4H-SiC, Pt_i, N↑ − N↓ equivalent to 0 μB at q = +2 and 1 μB at q = +1 by r²SCAN (remark: this method missed its lab check) -> (+2/+1) charge transition level above the VBM 0.31 eV, (+2/+1) charge transition level below the CBM 2.29 eV
bixbyite In2O3, B_In, Wyckoff position 24d, coordinated by 6 O at an average distance of 2.19 Å by r2SCAN with HSE06 band edges (remark: the carriers may be the host's own; a charge may not be stable; the host's gap may be too narrow; the carriers probably lie mostly on the host's atoms) -> (+3/+2) charge transition level above the VBM 0.58 eV, (+3/+2) charge transition level below the CBM 2.03 eV
alpha-quartz SiO2, Cu_Si by DD-RSH-CAM (remark: less sure for a partly filled d or f shell; the carriers may be the host's own; a charge may not be stable; the host's gap may be too wide; this method missed its lab check) -> (+1/0) charge transition level above the VBM 3.42 eV, (+1/0) charge transition level below the CBM 7.50 eV
AlN, P_Al, lowest formation energy configuration for each q by HSE06 (remark: not checked against measurements) -> (+2/0) charge transition level above the VBM 4.02 eV, ∂(ε(+2/0) − E_VBM)/∂P 25 meV/GPa, d(EC − ET)/dp, +2/0 level 19 meV/GPa
HfO2 (space group Pca21), Ag on Hf's site by DD-RSH-CAM (remark: less sure for a partly filled d or f shell) -> (0/-1) charge transition level above the VBM 1.87 eV, (0/-1) charge transition level below the CBM 5.24 eV, (-1/-2) charge transition level above the VBM 2.17 eV, (-1/-2) charge transition level below the CBM 4.93 eV, (-2/-3) charge transition level above the VBM 3.48 eV, (-2/-3) charge transition level below the CBM 3.62 eV
substitutional Zn on the Ga site in freestanding GaTe monolayer by dielectric-dependent range-separated hybrid r2SCAN (remark: such values missed their lab check) -> (+1/0) charge transition level above the VBM 0.35 eV, (+1/0) charge transition level below the CBM 2.48 eV, vacuum-referenced (+1/0) charge transition level -5.73 eV, (0/-1) charge transition level above the VBM 1.16 eV, (0/-1) charge transition level below the CBM 1.68 eV, vacuum-referenced (0/-1) charge transition level -4.93 eV
monoclinic ZrO2 (space group P21/c), Si_Zr by r2SCAN with HSE06 band edges (remark: the host's gap may be too narrow) -> (-1/-2) charge transition level above the VBM 4.88 eV, (-1/-2) charge transition level below the CBM 0.33 eV
interstitial Sn inside the layer in free-standing monolayer 1T-SnS2 by r2SCAN+rVV10 (remark: the same atoms are lower as another defect; such values missed their lab check) -> (+2/+1) charge transition level above the VBM 0.86 eV, (+2/+1) charge transition level below the CBM 1.09 eV, vacuum-referenced (+2/+1) charge transition level -6.25 eV, (+1/0) charge transition level above the VBM 1.35 eV, (+1/0) charge transition level below the CBM 0.61 eV, vacuum-referenced (+1/0) charge transition level -5.77 eV
sinoite (Si2N2O), V_Si-O_N associate, lowest formation energy configuration for each q by DD-r2SCAN (remark: not checked against measurements) -> (+1/0) charge transition level above the VBM 1.93 eV, ∂(ε(+1/0) − E_VBM)/∂P -3 meV/GPa, d(EC − ET)/dp, +1/0 level 66 meV/GPa
Mo vacancy in free-standing monolayer 2H-MoS2 under 2% biaxial tensile strain by r2SCAN+rVV10 (remark: such values missed their lab check) -> (-1/-2) charge transition level above the VBM 1.67 eV, (-1/-2) charge transition level below the CBM -0.38 eV, vacuum-referenced (-1/-2) charge transition level -4.34 eV
ZnO, Sb_Zn, lowest formation energy configuration for each q by HSE06 (remark: not checked against measurements) -> (+3/+1) charge transition level above the VBM 1.55 eV, ∂(ε(+3/+1) − E_VBM)/∂P -26 meV/GPa, d(EC − ET)/dp, +3/+1 level 42 meV/GPa
in-plane Te divacancy in free-standing monolayer 2H-MoTe2 by dielectric-dependent range-separated hybrid r2SCAN (remark: such values missed their lab check) -> (+1/0) charge transition level above the VBM 0.24 eV, (+1/0) charge transition level below the CBM 1.66 eV, vacuum-referenced (+1/0) charge transition level -5.16 eV, (0/-1) charge transition level above the VBM 1.05 eV, (0/-1) charge transition level below the CBM 0.85 eV, vacuum-referenced (0/-1) charge transition level -4.35 eV
hexagonal La2O3 (space group P-3m1), Ta on La's site by DD-RSH-CAM (remark: spin-orbit coupling matters here, and is left out; less sure for a partly filled d or f shell; r2SCAN misplaces the host's 4f levels; the host's gap may be too wide) -> (+2/0) charge transition level above the VBM 5.02 eV, (+2/0) charge transition level below the CBM 1.27 eV, (0/-2) charge transition level above the VBM 5.46 eV, (0/-2) charge transition level below the CBM 0.82 eV
substitutional Ru on the W site next to S vacancy in freestanding 2H-WS2 monolayer by dielectric-dependent range-separated hybrid r2SCAN (remark: such values missed their lab check) -> (+1/0) charge transition level above the VBM 0.66 eV, (+1/0) charge transition level below the CBM 2.27 eV, vacuum-referenced (+1/0) charge transition level -5.77 eV, (0/-1) charge transition level above the VBM 2.25 eV, (0/-1) charge transition level below the CBM 0.68 eV, vacuum-referenced (0/-1) charge transition level -4.19 eV
tetragonal Zn2SnO4 (space group P4122), Mg_i by r2SCAN with HSE06 band edges + a hydrogenic model with r2SCAN's band mass (remark: a lower state may be missing; the guest may have taken a host atom's site; the host's gap may be too narrow) -> (+2/+1) charge transition level above the VBM 3.16 eV, (+2/+1) charge transition level below the CBM 0.11 eV
GaP, Zr_Ga by G₀W₀@r2SCAN + r2SCAN relaxation energies (remark: less sure for a partly filled d or f shell; not converged with the cell's size; not checked against measurements) -> (+1/0) charge transition level above the VBM 1.50 eV
InP, Mo_In by G₀W₀@r2SCAN + r2SCAN+rVV10 relaxation energies (remark: less sure for a partly filled d or f shell; a charge may not be stable; not converged with the cell's size; not checked against measurements) -> (0/-1) charge transition level above the VBM 1.51 eV
β-Ga2O3 (space group C2/m), Si_Ga, Wyckoff position 4i, 4-fold coordinated by O, average bond length 1.85 Å by HSE06 + a hydrogenic model with r2SCAN's band mass (remark: the host's gap may be too narrow; this method missed its lab check) -> (+1/0) charge transition level above the VBM 4.19 eV, (+1/0) charge transition level below the CBM 0.03 eV; vs measured: Ga2O3 (β, C2/m): defect level below the conduction band = 28 meV (for Si, shallow donor, neutral state of negative-U donor; Si assignment proposed, EPR temperature dependence), defect level below the conduction band = 31 meV (single crystal, for Si, donor, donor density 1.4e17 cm-3, EFG bulk, temperature-dependent Hall effect)
corundum (Al2O3), O_i, N↑ − N↓ equivalent to 2 μB at q = +2 and 1 μB at q = +1 by r²SCAN (remark: the same atoms are lower as another defect; the spin is unsure; one charge would lose its carrier to a band; this method missed its lab check) -> (+2/+1) charge transition level above the VBM -0.34 eV, (+2/+1) charge transition level below the CBM 7.49 eV
adjacent Se vacancies on opposite sides of the layer in free-standing monolayer 1T-PtSe2 by r2SCAN+rVV10 (remark: an unsure charge correction; such values missed their lab check) -> (+2/+1) charge transition level above the VBM -0.60 eV, (+2/+1) charge transition level below the CBM 2.17 eV, vacuum-referenced (+2/+1) charge transition level -6.55 eV
GaN, Fe_Ga by HSE06 (remark: less sure for a partly filled d or f shell; the host's gap may be too narrow; this method missed its lab check) -> (0/-1) charge transition level above the VBM 2.72 eV, (0/-1) charge transition level below the CBM 0.49 eV; vs measured: GaN (P63mc): defect level below the conduction band = 0.5 eV (for Fe, acceptor-like trap, approximate); GaN (wurtzite, P63mc): defect level below the conduction band = 0.7 eV (for Fe, deep acceptor)
O interstitial in low-density amorphous InGaZnO4 (5.53 g/cm³), at a site where it rests at charge 0 as a peroxide ion, with O bonded to Zn at 2.00 Å, Ga at 2.05 Å, In at 2.38 Å, and O bonded to Zn at 1.97 Å, Zn at 2.11 Å by r²SCAN (remark: a learned potential made the glass; not checked against measurements, and a related check on crystals missed; one site in one model; includes a lasting rearrangement of the glass) -> (0/-2) charge transition level above the VBM 0.57 eV
diamond (C), V_C-N_C associate, lowest formation energy configuration for each q by HSEsol -> (+1/0) charge transition level above the VBM 0.94 eV, ∂(ε(+1/0) − E_VBM)/∂P 3 meV/GPa, d(EC − ET)/dp, +1/0 level 3 meV/GPa
β-Si3N4, Sr_Si by DD-RSH-CAM (remark: a charge may not be stable) -> (-1/-2) charge transition level above the VBM 3.05 eV, (-1/-2) charge transition level below the CBM 3.84 eV